Crystal & System & Method & Remark & Perpendicular distance between facing atomic planes of neighbouring layers [Å] \\
\hline
2 QL α-In₂Se₃ film (AbBcA BaCcB from bottom to top, four-coordinate sides on the outside) & atomic planes listed from the bottom, A/B/C for anions and a/b/c for cations & optB86b-vdW & not checked against measurements; a layer's own planes slip at some shifts, so it may keep its form only by symmetry; sensitive to the choice of valence shells & 2.931 \\